Calculated properties

Co2 Ni1 Ru3 Ti1 W1 in I2_12_12_1, orthorhombic (under 4 GPa) was studied in SCAN, where its D(E) averaged from about 0.4 eV below to about 0.4 eV above EF equals 0.885 states/eV per atom. Ca3Au2Zn2Sb4 in P-3m1 (+1.2% biaxial strain in the (0001) plane) was studied in optB88-vdW, where its D(E) averaged from about 0.4 eV below to about 0.4 eV above EF equals 0.098 states/eV per atom. ruthenium silicide (RuSi2) in Immm, orthorhombic was studied in rSCAN, where its D(E) averaged from about 0.4 eV below to about 0.4 eV above EF equals 0.201 states/eV per atom. intermetallic AuNiCo6In4 in P3m1, trigonal was studied in GGA-PBEsol, where its D(E) averaged from about 0.4 eV below to about 0.4 eV above EF equals 1.169 states/eV per atom, its spin polarization near the Fermi level equals -58.28 % and its largest atomic spin magnetic moment equals 1.761 μB. platinum silicide (Pt5Si2) in C2/c, monoclinic was studied in optPBE-vdW, where its D(E) averaged from about 0.4 eV below to about 0.4 eV above EF equals 0.388 states/eV per atom. Within r²SCAN, zirconium nickel germanide (ZrNiGe) in Pnma, orthorhombic (uniaxially strained by +2% along [010]) is found to have a D(E) averaged from about 0.4 eV below to about 0.4 eV above EF of 0.468 states/eV per atom, a strain-induced change in total energy of 3.486 meV/atom and an axial stress under uniaxial loading (tensile positive) of 3.550 GPa. Within DFT-LDA, intermetallic IrCo5Al6 in Cmmm, orthorhombic is found to have a D(E) averaged from about 0.4 eV below to about 0.4 eV above EF of 0.453 states/eV per atom. Within DFT-LDA, barium tungsten nitride (Ba3WN3) in Cmcm, orthorhombic is found to have a D(E) averaged from about 0.4 eV below to about 0.4 eV above EF of 0.384 states/eV per atom. intermetallic Nb4MoGa in P4/mcc, tetragonal was studied in r²SCAN, where its D(E) averaged from about 0.4 eV below to about 0.4 eV above EF equals 1.008 states/eV per atom. Mo2WPt6Cu3 in Cmmm was studied in r²SCAN+SOC, where its D(E) averaged from about 0.4 eV below to about 0.4 eV above EF equals 0.523 states/eV per atom. Hf1 Nb1 Sn2 Ta1 Zr1 in Ama2, orthorhombic was studied in GGA-PBEsol, where its D(E) averaged from about 0.4 eV below to about 0.4 eV above EF equals 0.575 states/eV per atom and its energy relative to the C2 ordering equals 0.252 meV/atom. zirconium molybdenum tin selenide (ZrMo2SnSe8) in P2/m, monoclinic (under 4 GPa) was studied in rev-vdW-DF2, where its D(E) averaged from about 0.4 eV below to about 0.4 eV above EF equals 0.433 states/eV per atom. Within GFN1-xTB (tight binding), tantalum tungsten selenide (TaW3Se8) in Pmm2, orthorhombic (-0.8% (010) biaxial strain) (remark: doubtful: the average over energy may be far from the value at the Fermi level itself, and can even change the other way) is found to have a D(E) averaged from about 0.4 eV below to about 0.4 eV above EF of 0.438 states/eV per atom. Within HSE12, NbTiPt2S8 in C2/m is found to have a D(E) averaged from about 0.4 eV below to about 0.4 eV above EF of 0.186 states/eV per atom. Within DFT-LDA, güggenite (MgCu2O3) is found to have a D(E) averaged from about 0.4 eV below to about 0.4 eV above EF of 0.383 states/eV per atom. intermetallic La4CuPdSn8 in Cm, monoclinic was studied in GGA-PBEsol, where its D(E) averaged from about 0.4 eV below to about 0.4 eV above EF equals 0.405 states/eV per atom.